{"formula": "BiCu2O4", "sg": "Fddd", "xc": "r²SCAN+U", "plasma energy [eV]": 1.34, "rms Fermi velocity ⟨v_F²⟩^(1/2) [×10⁵ m/s]": 1.74, "interconnect figure of merit ρλ [×10⁻¹⁶ Ω m²]": 52.7, "lowest Drude plasma frequency [eV]": 1.00, "highest plasma frequency ωp in any direction [eV]": 1.68, "product of resistivity and electron mean free path along the most favourable axis [×10⁻¹⁶ Ω m²]": 38.5}
{"formula": "Rh2CuAg3O6", "sg": "No. 12", "xc": "r²SCAN+U", "plasma energy [eV]": 1.09, "rms Fermi velocity ⟨v_F²⟩^(1/2) [×10⁵ m/s]": 1.78, "interconnect figure of merit ρλ [×10⁻¹⁶ Ω m²]": 77.1, "lowest Drude plasma frequency [eV]": 0.86, "highest plasma frequency ωp in any direction [eV]": 1.20, "product of resistivity and electron mean free path along the most favourable axis [×10⁻¹⁶ Ω m²]": 63.4}
{"formula": "InCu2Ba5", "sg": "No. 140", "xc": "r2SCAN", "plasma energy [eV]": 1.69, "rms Fermi velocity ⟨v_F²⟩^(1/2) [×10⁵ m/s]": 2.22, "interconnect figure of merit ρλ [×10⁻¹⁶ Ω m²]": 41.5, "lowest Drude plasma frequency [eV]": 1.52, "highest plasma frequency ωp in any direction [eV]": 1.77, "product of resistivity and electron mean free path along the most favourable axis [×10⁻¹⁶ Ω m²]": 37.9}
{"formula": "In2Rh3Mg", "sg": "No. 65", "xc": "r2SCAN", "plasma energy [eV]": 4.47, "rms Fermi velocity ⟨v_F²⟩^(1/2) [×10⁵ m/s]": 6.73, "interconnect figure of merit ρλ [×10⁻¹⁶ Ω m²]": 19.8, "lowest Drude plasma frequency [eV]": 4.44, "highest plasma frequency ωp in any direction [eV]": 4.53, "product of resistivity and electron mean free path along the most favourable axis [×10⁻¹⁶ Ω m²]": 19.1}
{"formula": "GaNiSc", "sg": "No. 62", "xc": "r2SCAN", "plasma energy [eV]": 4.13, "rms Fermi velocity ⟨v_F²⟩^(1/2) [×10⁵ m/s]": 4.18, "interconnect figure of merit ρλ [×10⁻¹⁶ Ω m²]": 12.7, "lowest Drude plasma frequency [eV]": 2.97, "highest plasma frequency ωp in any direction [eV]": 4.87, "product of resistivity and electron mean free path along the most favourable axis [×10⁻¹⁶ Ω m²]": 9.57}
{"formula": "Zr3Hf3Sc", "sg": "No. 176", "xc": "r2SCAN", "plasma energy [eV]": 2.93, "rms Fermi velocity ⟨v_F²⟩^(1/2) [×10⁵ m/s]": 3.54, "interconnect figure of merit ρλ [×10⁻¹⁶ Ω m²]": 21.5, "lowest Drude plasma frequency [eV]": 2.77, "highest plasma frequency ωp in any direction [eV]": 3.23, "product of resistivity and electron mean free path along the most favourable axis [×10⁻¹⁶ Ω m²]": 17.4}
{"formula": "CuRhTi", "sg": "No. 62", "xc": "r2SCAN", "plasma energy [eV]": 3.11, "rms Fermi velocity ⟨v_F²⟩^(1/2) [×10⁵ m/s]": 2.95, "interconnect figure of merit ρλ [×10⁻¹⁶ Ω m²]": 16.6, "lowest Drude plasma frequency [eV]": 2.87, "highest plasma frequency ωp in any direction [eV]": 3.25, "product of resistivity and electron mean free path along the most favourable axis [×10⁻¹⁶ Ω m²]": 15.2}
{"formula": "Bi4Au3PdSr2", "sg": "No. 115", "xc": "r²SCAN+rVV10", "plasma energy [eV]": 3.47, "rms Fermi velocity ⟨v_F²⟩^(1/2) [×10⁵ m/s]": 6.14, "interconnect figure of merit ρλ [×10⁻¹⁶ Ω m²]": 27.6, "lowest Drude plasma frequency [eV]": 2.37, "highest plasma frequency ωp in any direction [eV]": 3.90, "product of resistivity and electron mean free path along the most favourable axis [×10⁻¹⁶ Ω m²]": 22.8}
{"formula": "Cu4Hf3Si2", "sg": "No. 189", "xc": "r2SCAN", "plasma energy [eV]": 2.47, "rms Fermi velocity ⟨v_F²⟩^(1/2) [×10⁵ m/s]": 3.14, "interconnect figure of merit ρλ [×10⁻¹⁶ Ω m²]": 27.2, "lowest Drude plasma frequency [eV]": 2.45, "highest plasma frequency ωp in any direction [eV]": 2.51, "product of resistivity and electron mean free path along the most favourable axis [×10⁻¹⁶ Ω m²]": 26.6}
{"formula": "RhCaGe2", "sg": "No. 63", "xc": "r2SCAN", "plasma energy [eV]": 4.94, "rms Fermi velocity ⟨v_F²⟩^(1/2) [×10⁵ m/s]": 6.66, "interconnect figure of merit ρλ [×10⁻¹⁶ Ω m²]": 13.8, "lowest Drude plasma frequency [eV]": 3.64, "highest plasma frequency ωp in any direction [eV]": 5.97, "product of resistivity and electron mean free path along the most favourable axis [×10⁻¹⁶ Ω m²]": 9.29}
{"formula": "FeBaF6", "sg": "No. 166", "xc": "r²SCAN+U", "plasma energy [eV]": 1.38, "rms Fermi velocity ⟨v_F²⟩^(1/2) [×10⁵ m/s]": 1.40, "interconnect figure of merit ρλ [×10⁻¹⁶ Ω m²]": 38.0, "lowest Drude plasma frequency [eV]": 1.20, "highest plasma frequency ωp in any direction [eV]": 1.67, "product of resistivity and electron mean free path along the most favourable axis [×10⁻¹⁶ Ω m²]": 25.8}
{"formula": "spinel FeYb2S4", "xc": "r2SCAN", "plasma energy [eV]": 0.28, "rms Fermi velocity ⟨v_F²⟩^(1/2) [×10⁵ m/s]": 0.29, "interconnect figure of merit ρλ [×10⁻¹⁶ Ω m²]": 249, "spin polarisation of the current [%]": -100}
{"formula": "MnPt5Ag2", "sg": "I4/mmm", "xc": "r2SCAN", "plasma energy [eV]": 4.54, "rms Fermi velocity ⟨v_F²⟩^(1/2) [×10⁵ m/s]": 4.54, "interconnect figure of merit ρλ [×10⁻¹⁶ Ω m²]": 13.3, "lowest Drude plasma frequency [eV]": 3.20, "highest plasma frequency ωp in any direction [eV]": 5.08, "product of resistivity and electron mean free path along the most favourable axis [×10⁻¹⁶ Ω m²]": 10.7}
{"formula": "InAgSc", "sg": "No. 189", "xc": "r2SCAN", "plasma energy [eV]": 2.86, "rms Fermi velocity ⟨v_F²⟩^(1/2) [×10⁵ m/s]": 4.15, "interconnect figure of merit ρλ [×10⁻¹⁶ Ω m²]": 26.7, "lowest Drude plasma frequency [eV]": 1.54, "highest plasma frequency ωp in any direction [eV]": 4.45, "product of resistivity and electron mean free path along the most favourable axis [×10⁻¹⁶ Ω m²]": 11.9}
{"formula": "ZnCu2Ti", "sg": "No. 123", "xc": "r2SCAN", "plasma energy [eV]": 6.39, "rms Fermi velocity ⟨v_F²⟩^(1/2) [×10⁵ m/s]": 6.29, "interconnect figure of merit ρλ [×10⁻¹⁶ Ω m²]": 8.06, "lowest Drude plasma frequency [eV]": 5.63, "highest plasma frequency ωp in any direction [eV]": 6.74, "product of resistivity and electron mean free path along the most favourable axis [×10⁻¹⁶ Ω m²]": 7.40}
{"formula": "SnAg4Sr2Ge3", "sg": "No. 115", "xc": "r2SCAN", "plasma energy [eV]": 5.03, "rms Fermi velocity ⟨v_F²⟩^(1/2) [×10⁵ m/s]": 7.41, "interconnect figure of merit ρλ [×10⁻¹⁶ Ω m²]": 14.8, "lowest Drude plasma frequency [eV]": 4.34, "highest plasma frequency ωp in any direction [eV]": 5.35, "product of resistivity and electron mean free path along the most favourable axis [×10⁻¹⁶ Ω m²]": 13.1}
{"formula": "HfZrTiNiPd3As4", "sg": "Pm", "xc": "r2SCAN", "plasma energy [eV]": 0.78, "rms Fermi velocity ⟨v_F²⟩^(1/2) [×10⁵ m/s]": 2.12, "interconnect figure of merit ρλ [×10⁻¹⁶ Ω m²]": 185, "lowest Drude plasma frequency [eV]": 0.55, "highest plasma frequency ωp in any direction [eV]": 0.98, "product of resistivity and electron mean free path along the most favourable axis [×10⁻¹⁶ Ω m²]": 117}
{"formula": "RhLiNaO3", "sg": "No. 12", "xc": "r2SCAN", "plasma energy [eV]": 0.99, "rms Fermi velocity ⟨v_F²⟩^(1/2) [×10⁵ m/s]": 0.80, "interconnect figure of merit ρλ [×10⁻¹⁶ Ω m²]": 43.9, "lowest Drude plasma frequency [eV]": 0.74, "highest plasma frequency ωp in any direction [eV]": 1.17, "product of resistivity and electron mean free path along the most favourable axis [×10⁻¹⁶ Ω m²]": 34.9}
{"formula": "OsZrP", "sg": "No. 189", "xc": "r2SCAN", "plasma energy [eV]": 2.98, "rms Fermi velocity ⟨v_F²⟩^(1/2) [×10⁵ m/s]": 2.64, "interconnect figure of merit ρλ [×10⁻¹⁶ Ω m²]": 16.6, "lowest Drude plasma frequency [eV]": 1.94, "highest plasma frequency ωp in any direction [eV]": 4.38, "product of resistivity and electron mean free path along the most favourable axis [×10⁻¹⁶ Ω m²]": 8.21}
{"formula": "InAg3Ca4", "sg": "No. 166", "xc": "r2SCAN", "plasma energy [eV]": 3.70, "rms Fermi velocity ⟨v_F²⟩^(1/2) [×10⁵ m/s]": 5.40, "interconnect figure of merit ρλ [×10⁻¹⁶ Ω m²]": 23.0, "lowest Drude plasma frequency [eV]": 3.49, "highest plasma frequency ωp in any direction [eV]": 4.09, "product of resistivity and electron mean free path along the most favourable axis [×10⁻¹⁶ Ω m²]": 20.1}
{"formula": "PdZr6Sb2", "sg": "No. 189", "xc": "r2SCAN", "plasma energy [eV]": 3.20, "rms Fermi velocity ⟨v_F²⟩^(1/2) [×10⁵ m/s]": 3.55, "interconnect figure of merit ρλ [×10⁻¹⁶ Ω m²]": 17.7, "lowest Drude plasma frequency [eV]": 1.76, "highest plasma frequency ωp in any direction [eV]": 4.94, "product of resistivity and electron mean free path along the most favourable axis [×10⁻¹⁶ Ω m²]": 7.54}
{"formula": "ScHfIn", "sg": "I4mm", "xc": "r2SCAN", "plasma energy [eV]": 3.96, "rms Fermi velocity ⟨v_F²⟩^(1/2) [×10⁵ m/s]": 4.63, "interconnect figure of merit ρλ [×10⁻¹⁶ Ω m²]": 16.0, "lowest Drude plasma frequency [eV]": 2.18, "highest plasma frequency ωp in any direction [eV]": 4.60, "product of resistivity and electron mean free path along the most favourable axis [×10⁻¹⁶ Ω m²]": 12.4}
{"formula": "Sn5Ga2In12", "sg": "No. 12", "xc": "r2SCAN", "plasma energy [eV]": 4.50, "rms Fermi velocity ⟨v_F²⟩^(1/2) [×10⁵ m/s]": 6.76, "interconnect figure of merit ρλ [×10⁻¹⁶ Ω m²]": 17.8, "lowest Drude plasma frequency [eV]": 4.14, "highest plasma frequency ωp in any direction [eV]": 5.10, "product of resistivity and electron mean free path along the most favourable axis [×10⁻¹⁶ Ω m²]": 14.3}
{"formula": "MnPdAuZn", "sg": "I-4m2", "xc": "r2SCAN", "plasma energy [eV]": 6.13, "rms Fermi velocity ⟨v_F²⟩^(1/2) [×10⁵ m/s]": 7.10, "interconnect figure of merit ρλ [×10⁻¹⁶ Ω m²]": 11.7, "lowest Drude plasma frequency [eV]": 5.61, "highest plasma frequency ωp in any direction [eV]": 7.04, "product of resistivity and electron mean free path along the most favourable axis [×10⁻¹⁶ Ω m²]": 8.69}
{"formula": "Co2Ni7Pt2", "sg": "C2/m", "xc": "r2SCAN", "plasma energy [eV]": 5.09, "rms Fermi velocity ⟨v_F²⟩^(1/2) [×10⁵ m/s]": 3.29, "interconnect figure of merit ρλ [×10⁻¹⁶ Ω m²]": 8.74, "lowest Drude plasma frequency [eV]": 4.80, "highest plasma frequency ωp in any direction [eV]": 5.44, "product of resistivity and electron mean free path along the most favourable axis [×10⁻¹⁶ Ω m²]": 7.80}
{"formula": "ZnCu3Ba2Ge4", "sg": "No. 115", "xc": "r2SCAN", "plasma energy [eV]": 4.73, "rms Fermi velocity ⟨v_F²⟩^(1/2) [×10⁵ m/s]": 6.53, "interconnect figure of merit ρλ [×10⁻¹⁶ Ω m²]": 14.9, "lowest Drude plasma frequency [eV]": 3.13, "highest plasma frequency ωp in any direction [eV]": 5.35, "product of resistivity and electron mean free path along the most favourable axis [×10⁻¹⁶ Ω m²]": 11.6}
{"formula": "Au2MgSb", "sg": "No. 123", "xc": "r2SCAN", "plasma energy [eV]": 5.83, "rms Fermi velocity ⟨v_F²⟩^(1/2) [×10⁵ m/s]": 9.72, "interconnect figure of merit ρλ [×10⁻¹⁶ Ω m²]": 14.9, "lowest Drude plasma frequency [eV]": 3.57, "highest plasma frequency ωp in any direction [eV]": 6.68, "product of resistivity and electron mean free path along the most favourable axis [×10⁻¹⁶ Ω m²]": 11.6}
{"formula": "Ir5La", "sg": "No. 191", "xc": "r2SCAN", "plasma energy [eV]": 5.11, "rms Fermi velocity ⟨v_F²⟩^(1/2) [×10⁵ m/s]": 3.79, "interconnect figure of merit ρλ [×10⁻¹⁶ Ω m²]": 7.87, "lowest Drude plasma frequency [eV]": 4.57, "highest plasma frequency ωp in any direction [eV]": 6.04, "product of resistivity and electron mean free path along the most favourable axis [×10⁻¹⁶ Ω m²]": 5.88}
{"formula": "VCuCaTe3", "sg": "No. 11", "xc": "r²SCAN+rVV10", "plasma energy [eV]": 1.07, "rms Fermi velocity ⟨v_F²⟩^(1/2) [×10⁵ m/s]": 1.46, "interconnect figure of merit ρλ [×10⁻¹⁶ Ω m²]": 69.2, "lowest Drude plasma frequency [eV]": 0.84, "highest plasma frequency ωp in any direction [eV]": 1.26, "product of resistivity and electron mean free path along the most favourable axis [×10⁻¹⁶ Ω m²]": 54.8}
{"formula": "InAgTi", "sg": "No. 63", "xc": "r2SCAN", "plasma energy [eV]": 2.89, "rms Fermi velocity ⟨v_F²⟩^(1/2) [×10⁵ m/s]": 3.79, "interconnect figure of merit ρλ [×10⁻¹⁶ Ω m²]": 24.2, "lowest Drude plasma frequency [eV]": 2.18, "highest plasma frequency ωp in any direction [eV]": 3.49, "product of resistivity and electron mean free path along the most favourable axis [×10⁻¹⁶ Ω m²]": 17.1}
{"formula": "Bi2Au2Ca", "sg": "No. 11", "xc": "r²SCAN+rVV10", "plasma energy [eV]": 2.90, "rms Fermi velocity ⟨v_F²⟩^(1/2) [×10⁵ m/s]": 6.61, "interconnect figure of merit ρλ [×10⁻¹⁶ Ω m²]": 41.5, "lowest Drude plasma frequency [eV]": 1.73, "highest plasma frequency ωp in any direction [eV]": 3.62, "product of resistivity and electron mean free path along the most favourable axis [×10⁻¹⁶ Ω m²]": 27.5}
{"formula": "AlZn5Ag2", "sg": "No. 55", "xc": "r2SCAN", "plasma energy [eV]": 8.02, "rms Fermi velocity ⟨v_F²⟩^(1/2) [×10⁵ m/s]": 11.4, "interconnect figure of merit ρλ [×10⁻¹⁶ Ω m²]": 9.34, "lowest Drude plasma frequency [eV]": 7.03, "highest plasma frequency ωp in any direction [eV]": 8.52, "product of resistivity and electron mean free path along the most favourable axis [×10⁻¹⁶ Ω m²]": 8.06}